Simulation summary

When a cubic YIr2(111)/orthorhombic BaCO3(100) stack is calculated with r2SCAN+rVV10, the potential step due to the interface dipole is 1.05 eV. We ran r2SCAN+rVV10 on a rhombohedral Sb(0001)/cubic Sc4C3(110) stack and found that its potential step due to the interface dipole is 0.85 eV. We ran r2SCAN+rVV10 on a monoclinic Ni3Sn4(100)/hexagonal GaN(10-10) stack and found that its potential step due to the interface dipole is -0.42 eV. When Bi2Te2S/Cu2WS4 bilayer is calculated with r2SCAN+rVV10, the interface dipole barrier is -0.037 eV. We ran r2SCAN+rVV10 on TiNBr/Bi2Te2S bilayer (remark: unreliable, as it has next to no gap) and found that its interface dipole barrier is 0.109 eV. When GaTe on PbI2 is calculated with r2SCAN+rVV10, the interface dipole barrier is 0.024 eV. When a tetragonal Bi2O2Te(101)/rhombohedral InSe(0001) stack is calculated with r2SCAN+rVV10, the potential step due to the interface dipole is -0.24 eV. When C2/m TaSb2(10-1) on P3121 GeO2(10-11) is calculated with r2SCAN+rVV10, the potential step due to the interface dipole is -0.60 eV. When Bi2Se3/WS2 bilayer is calculated with r2SCAN+rVV10, the interface dipole barrier is 0.033 eV. When F-43m AlSb(110) on R-3c InF3(10-14) is calculated with r2SCAN+rVV10, the potential step due to the interface dipole is -0.38 eV. When P63/mmc GaS(0001) on F-43m InSb(111)A is calculated with r2SCAN+rVV10, the potential step due to the interface dipole is -0.18 eV. When a monoclinic TaSb2(001)/rhombohedral B(10-11) stack is calculated with r2SCAN+rVV10, the potential step due to the interface dipole is -1.24 eV.